At the PBE level, KRbSn2O3 in R-3m (remark: doubtful: it includes the strain energy of another functional's geometry) shows an energy of mixing from Rb2Sn2O3 and K2Sn2O3 in the R-3m structure of 3.029 meV/atom.